According to RPBE//rev-vdW-DF2, SiH3SiHSiH3 adsorbed on Si-terminated PtSi(011) (axes b < a < c) (remark: the same calculation in rev-vdW-DF2 missed its lab check) has a formation energy (against SiH4(g) and H2(g)) of -0.35 eV. At the PBEsol ΔSCF on r2SCAN+rVV10 geometries level, a surface Hf atom (bonded to 4 F and 4 O; 2.3 Å below the adsorbate-free surface's top heavy atom) beside intact adsorbed MeOH on fluorinated monoclinic HfO2(-111) with a surface F density of 18.3 × 10¹⁴ cm⁻² (at a coverage of 0.76/nm²) (remark: its lab check passed, but had no case like this; the surface is metastable, as it has a lower form; its calibration, in a metal, may not carry over; a bond of the surface opens; less sure for a transition metal in a compound) shows a core-level Hf 4f7/2 binding energy (from the vacuum level of the adsorbate-free surface, calibrated to one measured line) of 24.33 eV. At the HSE level, a Br_{N} center in alpha-silicon nitride (substitutional on Wyckoff letter c (multiplicity 6), silicon coordination number 3, mean neighbour distance 1.73 Å) (remark: a charge may not be stable; the host's gap may be too narrow) shows a transition level above valence band (0/-1) of 3.67 eV, a transition level below conduction band (0/-1) of 2.46 eV, a transition level above valence band (-1/-2) of 3.82 eV and a transition level below conduction band (-1/-2) of 2.31 eV. At the ωB97M-V//ωB97X-D3(BJ) level, the gas-phase dissociation Ge(SiCl3)Cl3⁺ → GeCl3 + SiCl3⁺ (remark: not checked against measurements) shows a dissociation energy at 0 K of 0.72 eV. According to DD-RSH-CAM, an Ag_{Ge} center in ordered Ge0.25Si0.75 [P-4m2, tetragonal] (ordered alloy) has a distance from the Ag atom to its nearest neighbour, Si (charge +1) of 2.47 Å, a displacement of the Ag atom from the lattice site (charge +1) of 0.04 Å, a distance from the Ag atom to its nearest neighbour, Si (charge 0) of 2.45 Å, a displacement of the Ag atom from the lattice site (charge 0) of 0.01 Å, a distance from the Ag atom to its nearest neighbour, Si (charge -1) of 2.42 Å and a displacement of the Ag atom from the lattice site (charge -1) of 0.05 Å. According to RPBE//r2SCAN+rVV10, the reaction Al* + CH3CN(g) → Al(CH3CN)* at a top Al atom (originally bonded to 3 O and 3 F) on fluorinated α-Al2O3(0001) with 15.3×10¹⁴ F/cm² (1.37 nm^2 surface supercell) (remark: not checked against measurements; a state may be metastable) has a reaction energy of the ligand's uptake of 0.88 eV. At the r2SCAN+rVV10 level, H-adsorbed W(110) (θ = 7.1 H/nm², initially adsorbate-free surface) (0.85 nm^2 surface supercell) shows a number of broken back bonds in the cell of 0.0. According to ωB97X-D3(BJ), gaseous W(N(CH3)2)Cl5 has a dipole moment of 5.83 D. At the ωB97M-V without VV10//ωB97X-D3(BJ) level, gaseous Pd(hfac) (name: (hexafluoroacetylacetonato)palladium) (remark: not checked against measurements) shows a mean static electronic polarizability of 14.9 Å³. At the HSE06 (relaxed in HSE06) + transition-state theory with r2SCAN prefactors level, an O vacancy in amorphous Ga-Zn oxide (Ga:Zn = 1:1) (162-atom sample no. 7) (remark: a learned potential made the glass; not checked against measurements) shows an activation energy of the defect's diffusivity (charge +2, 100 to 400 °C) of 1.72 eV and a log10 of the diffusivity's Arrhenius prefactor in cm²/s (charge +2, 100 to 400 °C) of -1.0. At the r²SCAN level, oxygen vacancy (V_O) in the vicinity of the Al2O3/GaN(0001) interface (3.8 Å into amorphous Al2O3 from interface 2 (N face, (000-1), of GaN), site bonded to 4 Al, E_F at the GaN VBM, relative to O2 molecules) (remark: one site in one model; not checked against measurements) shows a formation energy (charge +1) of 4.31 eV and a formation energy (charge 0) of 6.91 eV. According to r2SCAN+rVV10, H2O2 adsorbed on bare Mo(110) (coverage 0.89 per nm², reacted: split into 2 × OH (on Mo), 1 O-O bond opened) has a nonlocal dispersion term of the adsorption energy of -0.25 eV. According to r²SCAN, a freestanding 0.49 nm (100) film of dinickel silicide [Pnma, orthorhombic] ([010] transport at 300 K, 12-atomic-layer slab with two Ni-terminated surfaces, each cleaved 0.63 Å above the underlying Ni layer) (remark: not checked against measurements) has a ballistic conductance per width of 5.22 G₀/nm, a ballistic conductance per cross-sectional area of 0.820 ×10¹⁵ S/m², a ratio to the bulk's ballistic conductance per area of 1.26 and a ratio to the bulk's conductivity (at the same constant relaxation time) of 0.895. At the GGA-PBEsol level, (Dy + F)-doped rutile TiO2 (8-f.u. cell, 1 Ti replaced with Dy, 1 O replaced with F) (single-domain Cm phase, lowest-energy configuration sampled, clamped at its stress-free lattice, 0 K, parent rutile axes ordered a ≤ b) (remark: the same calculation in r2SCAN+rVV10 missed its lab check; undoped rutile TiO2 comes out much too soft) shows a mean static permittivity of 61.2, a static permittivity along a of 61.4, a static permittivity along b of 61.4 and a static permittivity along c of 60.8. According to HSE, a V_{Si}-V_{Si} pair in diamond cubic silicon [Fd-3m, cubic] (M_tot = 1 μ_B at q = +1, M_tot = 0 μ_B at q = 0) (remark: may be a broken-symmetry spin state; such energies were too low in their lab check) has a vertical emission energy if radiative (electron capture at charge +1) of 0.83 eV, a vertical photoionization energy (electron release from charge 0) of 1.05 eV, a vertical emission energy if radiative (hole capture at charge 0) of 0.09 eV and a vertical photoionization energy (hole release from charge +1) of 0.31 eV. According to r2SCAN+rVV10, the otherwise clean, siloxane-terminated (0001) surface of α-quartz SiO2 at an adsorbed HBr coverage of 7.0 nm⁻² (1.44 nm^2 surface supercell) (remark: a rebuilt layer, which a real surface needn't reach) has a mean Bader charge before the modification (surface O bonded to 1 H of the added atoms) of -1.67 e, a mean Bader charge after the modification (surface O bonded to 1 H of the added atoms) of -1.47 e, a mean length of the intact back bonds to Si before the modification (surface O bonded to 1 H of the added atoms) of 1.610 Å and a mean length of the intact back bonds to Si after the modification (surface O bonded to 1 H of the added atoms) of 1.606 Å. According to HSE, B2 La3 N4 [Immm, orthorhombic] (r2SCAN-relaxed structure, a < b < c) has a ballistic conductance per area (across the (001) plane) of 0.122 ×10¹⁵ S/m², a ballistic conductance per area (across the (100) plane) of 0.214 ×10¹⁵ S/m², a ballistic conductance per area (across the (010) plane) of 0.171 ×10¹⁵ S/m², a ballistic conductance per area (across the (110) plane) of 0.195 ×10¹⁵ S/m², a ballistic conductance per area (across the (101) plane) of 0.205 ×10¹⁵ S/m² and a ballistic conductance per area (across the (011) plane) of 0.159 ×10¹⁵ S/m². At the r²SCAN level, Ca-Si divacancy in CaSi [Cmcm] (remark: this method missed its lab check on diffusion in compounds; a lower path may exist; uses lower magnetic states in which it wasn't relaxed) shows a migration barrier (along a) of 2.54 eV, an activation energy of diffusion, formation plus migration (along a, stoichiometric crystal at 300 °C) of 4.68 eV, a migration barrier (along b) of 2.54 eV and an activation energy of diffusion, formation plus migration (along b, stoichiometric crystal at 300 °C) of 4.68 eV. According to harmonic transition-state theory on optB88-vdW//rev-vdW-DF2, the reaction WI4* → WI3* + I* on Si-terminated tetragonal WSi2(112) (remark: the same calculation in rev-vdW-DF2 missed its lab check on barriers; the surface itself rearranges) has a log10 of the forward rate constant in s⁻¹ (200 °C) of 11.7, a log10 of the forward rate constant in s⁻¹ (300 °C) of 11.8, a log10 of the forward rate constant in s⁻¹ (400 °C) of 11.9 and a log10 of the backward rate constant in s⁻¹ (300 °C, per site at unit coverages) of -3.0. At the RPBE level, intergranular diffusion of Au along the Σ5 (310)[001] symmetrical tilt boundary in fcc Cu (remark: the same calculation in r2SCAN missed its lab check) shows a segregation energy from its most stable site in bulk Cu (negative if bound) of -0.52 eV. At the PBEsol (partly with r2SCAN force constants) + T-matrix and Boltzmann transport level, interstitial Al in zinc-blende GeSi [F-43m] (ordered model, charge +1, no free-carrier scattering, 1e20 defects/cm³) (remark: the same calculation in r2SCAN missed its lab check on dopants that give free carriers; from a small supercell, whose images affect the defect strongly; the real, disordered material conducts heat much less well) shows a reduction of the lattice thermal conductivity at 300 K of 43 % and an added thermal resistivity at 300 K of 7.0 m K/kW. At the ωB97X-D3(BJ) level, gaseous TaF⁺ (quartet, cation of: tantalum monofluoride) shows a zero-point energy of 0.050 eV and a harmonic wavenumber of 799 cm-1. According to transition-state theory with Eckart tunneling on PBE0-D3(BJ)//ωB97X-D3(BJ), the gas-phase ligand exchange Ru(dmpd)2 + Al(CH3)3 → Ru(dmpd)(CH3) + Al(dmpd)(CH3)2 (dmpd: 2,4-dimethylpentadienyl) (remark: not checked against measurements; in ωB97M-V at 300 °C it's limited by the products' separation, so only an upper bound) has a log10 of the rate constant in cm³ molecule⁻¹ s⁻¹ (100 °C, high-pressure limit) of -36.4, a log10 of the rate constant in cm³ molecule⁻¹ s⁻¹ (200 °C, high-pressure limit) of -30.1, a log10 of the rate constant in cm³ molecule⁻¹ s⁻¹ (300 °C, high-pressure limit) of -26.0 and a log10 of the rate constant in cm³ molecule⁻¹ s⁻¹ (400 °C, high-pressure limit) of -23.1. At the r2SCAN+rVV10 level, a substrate-free Hf0.5Zr0.5O2 film with a thickness of 8 cation layers, cut parallel to the (101) plane of the polar Pca21 crystal (polarized along c, alternating planes of hafnium and zirconium, 3 oxygen per 37 Å² of each face exchanged one-to-one for NH) (remark: not checked against measurements; it may have no barrier to the lower form; only metastable) shows a mean bond length of N bound to 4 cations (inside the film) of 2.15 Å and a mean Bader charge of N bound to 4 cations (inside the film) of -1.66 e.